Formula  Space group  Functional  Remark  Polycrystalline transverse sound velocity [km/s]  Elastic Debye temperature θ_D [K]
monoclinic As2Ba3Cu2O2Sr  Pm, monoclinic  MACE-MPA-0 (machine-learned potential)  -  2.220  255.1
monoclinic titanium manganese oxide Ti3MnO8  Cm, monoclinic  DFT (PBEsol)  -  4.199  622.2
hexagonal AgAl6Ga4Li6Pd  P-62m, hexagonal  DFT (PBEsol)  -  2.928  389.4
orthorhombic lanthanum titanium manganese boride La2Ti3MnB4  C222, orthorhombic  MACE-MPA-0 (machine-learned potential)  -  2.333  310.3
tetragonal cobalt nickel palladium antimonide Co2NiPd11Sb2  I4/mmm, tetragonal  PET-OMat-S (machine-learned potential)  -  2.066  279.1
cubic BaMoNiO6Sr  F-43m, cubic  DFT (PBEsol)  -  3.451  496.0
monoclinic CdHg2S3SeZn  Pm, monoclinic  Stillinger-Weber (force field)  -  2.096  240.7
Sr6AlGaO2  Fm-3m  DFT (PBEsol)  -  2.315  258.0
tetragonal Ti8MnFe5Pd2 intermetallic  I4/mmm, tetragonal  SevenNet-0 (machine-learned potential)  -  2.289  322.5
orthorhombic Al6Co2NiRh2Ru  Pmm2, orthorhombic  r2SCAN meta-GGA  -  4.078  582.6
tetragonal BGaP2Si4  I-4, tetragonal  HSE06 hybrid DFT  -  5.128  650.0
triclinic Cd2Hg4SSe5  P1, triclinic  MACE-MPA-0+D3(BJ) (machine-learned potential)  -  1.233  135.4
monoclinic Pd4PtRuSc8Zn2  C2/m, monoclinic  SevenNet-l3i5 (machine-learned potential)  -  1.662  213.5
monoclinic CdHg2Se3TeZn  Cm, monoclinic  Stillinger-Weber (force field)  -  1.811  198.7
CuBiSF2  Cmcm  DFT (PBEsol)  -  1.524  197.1
orthorhombic Br2CdCl2KRb  Cmcm, orthorhombic  PET-OMAD-S+D3(BJ) (machine-learned potential)  -  1.424  153.1
HfZr2AlC  Cmc21  PET-OMat-S (machine-learned potential)  -  3.265  412.7
orthorhombic cesium potassium sulfide Cs5KS6  Amm2, orthorhombic  PET-OMAD-S (machine-learned potential)  -  1.412  141.8
orthorhombic vanadium iron carbide V5FeC2  Pmn2_1, orthorhombic  SevenNet-0 (machine-learned potential)  -  2.956  451.8
rhombohedral Pt4Au4MgAg7 intermetallic  R3m, rhombohedral  MACE-MPA-0 (machine-learned potential)  -  1.589  207.1
orthorhombic Ga2In3PSb4  Imm2, orthorhombic  DFT (PBEsol)  -  2.132  227.3
orthorhombic Ta3VIr2Co4 intermetallic  Amm2, orthorhombic  PET-OMat-S (machine-learned potential)  -  2.507  349.6
Rb6TeSe5  P31m  SevenNet-0+D3(BJ) (machine-learned potential)  doubtful: it relaxed to a cell whose proportions differ from the given one's by over 8%  1.676  164.3
monoclinic La8P4S2Se  C2/m, monoclinic  r2SCAN meta-GGA  -  2.747  296.4